hybrid DFT (HSE06) predicts that β-gold monoselenide has a theoretical band gap Eg of 0.14 eV. In experiments on AuSe (C2/m), the band gap is 0.7 eV (β, bulk).
DFT (r2SCAN) predicts that orthorhombic V6MoIr (Amm2) has a mean V Bader volume of 11.3 Å3, a mean Mo Bader volume of 17.8 Å3 and a mean Ir Bader volume of 22.1 Å3.
r2SCAN+rVV10 shifted to the HSE06 gap predicts that orthorhombic LuPoBr (Pmmn) has a theoretical absorption onset energy minus bandgap of 1.13 eV, a photon energy at which the direct absorption coefficient reaches 10 μm⁻¹ of 2.72 eV, a direct-transition absorption coefficient α(589 nm) of 0.041 per μm and a theoretical maximum power conversion efficiency of a 0.5 μm thick solar cell from direct absorption of 6.4 %.
DFT (r2SCAN) predicts that tetragonal Pd2AuZn5 (I4/mmm) has an optical dielectric constant (real part, 633 nm) of -16 and an ε2 at 633 nm of 5.7.